When La1 Pd1 Zn1 (Pnma) is calculated with r2SCAN+SOC (remark: doubtful: it includes the strain energy of another functional's geometry), the formation energy is -0.73 eV per atom. We ran HSE06 hybrid DFT on a (110)-oriented slab of Al1 Ga1 Ge1 (thickness ≈ 11 Å, indices referred to the ordered cell, In substituted for the outermost Al) (remark: doubtful: this k-mesh is coarse for a metal) and found that its work function is 4.08 eV. When a C1 Mo2(110) slab (Pnnm) (thickness t = 10.4 Å) is calculated with DFT (PBEsol), the density of states within about 0.2 eV of the Fermi level is 0.651 states/eV per atom. We ran DFT-LDA on a neutral Nb-on-Al antisite defect (Nb_Al) (next to 6 Al and 6 Ti) in Al1 N1 Nb1 Ti1 (P-6m2) (32-atom host supercell) and found that its density of states within about 0.4 eV of the Fermi level is 0.512 states/eV per atom.